Calculated properties

Within GGA-PBEsol, the (10-10) surface of WN (space group P63/mmc) (9.8 Å film) is found to have a work function of 4.6 eV. Experiment gives WN (phase not stated) a work function of 5 eV (capacitor top electrode material).